First-principles data

formula	space group	system	method	nuclear quadrupole coupling constant (NQCC) of gallium-69 [MHz]	η_Q	site spin magnetisation (Voronoi-cell integration) [electrons]	atomic s spin population ρ_s (PAW sphere) [electrons]	PAW-sphere p spin population of the atom [electrons]	N_d↑ − N_d↓ in the atom's PAW sphere [electrons]
wurtzite GaN	#186	pair made of a scandium substitutional on gallium and a zinc substitutional on gallium, charge 0, spin 1/2, about Cs symmetry, nucleus: Ga with 4 N at 1.93 to 1.96 Å, 1.95 Å from the atom with the most spin, mean of 2 alike	hybrid DFT (HSE06)	13.7	0.40	-0.005	-0.005	-0.007	0.008